Task: estimate the LAK on r²SCAN geometries result for an O atom (bonded to 1 In and 2 Ga; 3.11 Å from the defect) at an O vacancy (charge 0; the missing O was bonded to 2 In and 1 Ga; nearest metals Ga at 1.6 Å, In at 1.7 Å, In at 2.2 Å, Zn at 2.7 Å and Ga at 2.7 Å) in amorphous 1:3:2 indium-gallium-zinc oxide (remark: such values missed their lab check; a learned potential made the glass).
Answer: ¹⁷O C_Q 5.69 MHz